Compound  Symmetry  Method  Result
TlNbV2O8 (thallium niobium vanadium oxide)  Pnma  r2SCAN  E_form -2.5 eV per atom
NaAgF4 (sodium silver fluoride)  I4/mcm  r2SCAN  mn* parallel to the (001) plane 6.6 m_e; me* along c 1.6 m_e